[DFT-HSE06] ordered Cs0.75Rb0.25Sn (space group R3m): theoretical least direct gap = 1.23 eV